Within r²SCAN + SOC, wurtzite InSb (remark: The undoped crystal's own electrons and holes change the coefficient by 10 μV/K or more up to 10¹⁹ per cm³ at 300 K, up to 10¹⁹ at 600 K and up to 10¹⁹ at 900 K, and the second set's often at heavier doping and lower temperature too. Those values, of which some even have their sign reversed, hang on the gap, and on giving electrons and holes the same relaxation time. r2SCAN can close a real gap. HSE06 gives these bands a gap of 0.12 eV) is found to have a undoped Seebeck coefficient with scattering by density of states (300 K) of -67 μV/K, a undoped Seebeck coefficient with scattering by density of states (600 K) of -43 μV/K and a undoped Seebeck coefficient with scattering by density of states (900 K) of -30 μV/K. half-Heusler TiNiSn in F-43m was studied in HSE06 + SOC, where its undoped Seebeck coefficient with scattering by density of states (300 K) equals -833 μV/K, its undoped Seebeck coefficient with scattering by density of states (600 K) equals -412 μV/K and its undoped Seebeck coefficient with scattering by density of states (900 K) equals -274 μV/K. MgHg$_{2}$Se$_{3}$ in Imm2, no. 44 was studied in HSE06 + SOC, where its undoped Seebeck coefficient with scattering by density of states (600 K) equals -736 μV/K and its undoped Seebeck coefficient with scattering by density of states (900 K) equals -482 μV/K. Within HSE06 + SOC, α-SnS in Pnma, no. 62 is found to have a undoped Seebeck coefficient with scattering by density of states (600 K) of -297 μV/K and a undoped Seebeck coefficient with scattering by density of states (900 K) of -231 μV/K.